| Formula | Space group | Theory | Remark | Highest zone-center phonon [cm-1] |
|---|---|---|---|---|
| Zn4Sr3 | Immm, #71 | DFT-PBEsol | without LO-TO splitting | 163 |